[r2SCAN+rVV10] monoclinic AgBiPbSe3 [P21/m]: ΔH_f = -0.4 eV atom⁻¹
[r²SCAN] cubic AlCoGeRu [F-43m]: ΔH_f = -0.3 eV atom⁻¹
[r2SCAN+U] tetragonal CaFeMg14O16 [P4/mmm]: ΔH_f = -2.9 eV atom⁻¹
[r²SCAN] monoclinic HfRuTi4 [C2/m]: ΔH_f = -0.3 eV atom⁻¹
[r2SCAN+rVV10] monoclinic LaSc2Te6Tl3 [C2/m]: ΔH_f = -1.1 eV atom⁻¹
[r²SCAN] trigonal AcFeIO6 [P312]: ΔH_f = -1.7 eV atom⁻¹
[r2SCAN+rVV10] rhombohedral At6Ga2Pb [R3]: ΔH_f = -0.4 eV atom⁻¹
[r2SCAN+U] Rb3CdFe2F9 [C2]: ΔH_f = -2.8 eV atom⁻¹
[r2SCAN+rVV10] rhombohedral IOPaS [R3m]: ΔH_f = -2.3 eV atom⁻¹
[r²SCAN] trigonal O6PuSrY [P-31c]: ΔH_f = -3.0 eV atom⁻¹
[r²SCAN] orthorhombic CLaPRu2 [Cmcm]: ΔH_f = -0.7 eV atom⁻¹
[r²SCAN] tetragonal CoFePtRh [I-4m2]: ΔH_f = -0.2 eV atom⁻¹
[r2SCAN+rVV10] triclinic C17H12ClNO5 [P-1]: ΔH_f = -0.3 eV atom⁻¹
[r²SCAN] Cm(CN2)F [Cmcm]: ΔH_f = -1.7 eV atom⁻¹
[r2SCAN+rVV10] monoclinic AgBr5U [C2/c]: ΔH_f = -1.2 eV atom⁻¹
[r²SCAN] monoclinic Ag2O10P2U [C2/m]: ΔH_f = -2.0 eV atom⁻¹
[r²SCAN] monoclinic CuO6WZn2 [P21/c]: ΔH_f = -1.7 eV atom⁻¹
[r2SCAN+rVV10] monoclinic K2S4Te [C2/m]: ΔH_f = -0.7 eV atom⁻¹
[r²SCAN] rhombohedral AlAu4MgZn2 [R-3m]: ΔH_f = -0.4 eV atom⁻¹
[r²SCAN] tetragonal Ag3CaY2 [P4/mmm]: ΔH_f = -0.3 eV atom⁻¹
[r²SCAN] Cs2LiAlH6 [P-3m1]: ΔH_f = -0.4 eV atom⁻¹
[r²SCAN] FePt4Ag [P4/mmm]: ΔH_f = -0.1 eV atom⁻¹
[r2SCAN+U] monoclinic BiCaFeO5 [P21/c]: ΔH_f = -1.8 eV atom⁻¹
[r²SCAN] tetragonal FeHf5Mn4 [P4/mmm]: ΔH_f = 0.0 eV atom⁻¹
[r²SCAN] monoclinic AgBa8Ge2 [C2/m]: ΔH_f = -0.3 eV atom⁻¹
[r²SCAN] tetragonal BaCuP2Pd [I-4m2]: ΔH_f = -0.7 eV atom⁻¹
[r²SCAN] orthorhombic As2Hf2STe [Imm2]: ΔH_f = -1.0 eV atom⁻¹
[r2SCAN+rVV10] Ta2CSe2 [R-3m]: ΔH_f = -0.9 eV atom⁻¹
[r2SCAN+rVV10] hexagonal Cs6P4Ta [P63mc]: ΔH_f = -0.6 eV atom⁻¹
[r2SCAN+rVV10] triclinic C3H11N6O3PS2 [P-1]: ΔH_f = -0.6 eV atom⁻¹
[r2SCAN+rVV10] K6InP3 [P1]: ΔH_f = -0.5 eV atom⁻¹
[r²SCAN] monoclinic AuCa3Sn3 [C2/m]: ΔH_f = -0.8 eV atom⁻¹